Calculated properties

optB88-vdW//rev-vdW-DF2 predicts that the reaction SiH2Cl2* → SiH2Cl* + Cl* on Ru/Si-terminated CsCl-type RuSi(110) precovered with 2.1 tmm per nm² (0.97 nm² cell, tmm: trimethylenemethane) (remark: the same calculation in rev-vdW-DF2 missed its lab check on clean surfaces' barriers; the barrier may be far too high, as the path may not begin at the reactant's lowest pose) has an Ea,rev (from separately adsorbed products) of 0.98 eV, a transition-state energy referenced to the vapour-phase reactant of -0.76 eV and a ΔETS relative to the clean surface (gas-phase reference for both) of -0.13 eV.